Simulation summary

orthorhombic Ga4Al2P3Sb3 (Pmm2) / LDA / E_rel (reference: P-4m2 ordering, 44% unlike pairs): -0.131 meV/atom